DFT results

regular C-C bond with added H and OH near the interface of SiO2 on the polar faces of 4H-SiC (model 4), 1.1 Å into the 4H-SiC from interface 1, the Si face, (0001), of 4H-SiC against SiO2
functional: DFT (r2SCAN)
remark: one site in one model; a lower structure may be missing; the defect moves or rebonds away from this site; its depth differs with its charge; not checked against measurements
binding energy (positive if bound) relative to a free H atom and a free OH radical (Fermi level at the CBM of 4H-SiC): 4.52 eV

O vacancy with added H and OH near the interface of amorphous SiO2 on monolayer MoS2, 1.8 Å into the amorphous SiO2 from interface 1
functional: r2SCAN+rVV10
remark: one site in one model; includes a wider rearrangement of the stack; a lower structure may be missing; not checked against measurements
binding energy (positive if bound) relative to a free H atom and a free OH radical (Fermi level at the VBM of monolayer MoS2): 7.78 eV